Calculated properties

compound; symmetry; case; theory; remark; result
tetragonal CuAuLi8; I4_1/a, no. 88; +1% (001) biaxial strain, out-of-plane dimension fixed; HSE06; -; computed bandgap 0.00 eV
C3H9ClSi; P21/m; at 8 GPa; r2SCAN+D3(BJ)-ATM; -; directionally averaged hole effective mass (harmonic mean) 1.293 m_e
α-cesium lead trichloride; -; -3% equibiaxial strain in (001); PBEsol; -; lowest zone-centre optic mode frequency (negative when imaginary) -33.76 1/cm
tetragonal Ba4Si3O10; I4/mmm, no. 139; -; r²SCAN; -; ΔE_f -2.84 eV per atom
monoclinic UCd2O5; C2/c, no. 15; +2% equibiaxial strain in (001); PBEsol; without LO-TO splitting; highest optical phonon frequency at Γ 697 1/cm
monoclinic SnPb7Se4Te4; Pm, no. 6; -; r2SCAN+rVV10; -; "lattice constant a 8.921 angstrom; cell length b 4.456 angstrom; c-axis lattice parameter 13.37 angstrom; crystal density 7.923 g cm⁻³; nearest-neighbor distance averaged over all atoms 3.073 angstrom; β (conventional cell) 109.1 deg"
UV2; Fd-3m; -; r²SCAN; -; lowest zone-centre optic mode frequency (negative when imaginary) 97.72 1/cm
monoclinic SnH3BCl5NSi; P2_1/m, no. 11; -; r2SCAN+rVV10; -; electron band mass 2.17 m_e
Ba3GeO5; P-43m; -; OFR2; -; atomic volume 18.8 Å3/atom
Ni2Si; P63/mmc; on the lattice of Pd2Si; PBEsol; -; net magnetic moment μ 0.00 μB/atom
BaPdPb3; I4mm; -; HSE06; -; bulk modulus B_0 49 GPa
cubic KYbBr3; Pm-3m, no. 221; +1.5% (111) biaxial strain, out-of-plane dimension fixed; PBEsol; 4f levels left out; "elastic strain energy 2.380 meV/atom; average in-plane stress (tensile positive) 0.769 GPa"